Calculated properties

Compound & System & Theory & Remark & Height above the topmost non-hydrogen atom of the adsorbate-free surface [Å] \\
\hline
HfO$_{2}$(001) (monoclinic, clean surface) & O atom (in C6H15O3Si; bonded to C and Si, and to Hf of the surface; O-C 1.49 Å, O-Si 1.70 Å, O-surface Hf 2.26 Å) of reacted Si(OEt)4 (split into C6H15O3Si (on Hf and O) and C2H5O (on Hf)), at a coverage of 0.95/nm² & r2SCAN+rVV10 & the surface is metastable, as it has a lower form; other products may be lower & 0.8 \\
bare anatase TiO2(101) & Cl atom (bonded to Mo, and to Ti of the surface; Cl-Mo 2.43 Å, Cl-surface Ti 2.65 Å) of intact adsorbed MoOCl4, coverage 0.86 per nm² & r2SCAN+rVV10 & partly dissociated, with a bond stretched by over 18%; at best metastable, as a reacted form is lower & 1.6 \\
bare (0001) β-Si$_{3}$N$_{4}$ & N atom (bonded to 2 C and Si, and to Si of the surface; N-C 1.51 to 1.52 Å, N-Si 1.93 Å, N-surface Si 1.86 Å) of intact adsorbed SiH2(NEt2)2, at a coverage of 0.67/nm² & r2SCAN+rVV10 & the surface is metastable, as it has a lower form; partly dissociated, with a bond stretched by over 18%; at best metastable, as a reacted form is lower & 1.4 \\
bare hexagonal La2O3(0001) & F atom (in C4F3; bonded to C; F-C 1.33 Å) of reacted hexafluorobutadiene (split into 3 × F (on La) and C4F3 (on La and O)), coverage 0.83 per nm² & r2SCAN+rVV10 & other products may be lower & 3.3 \\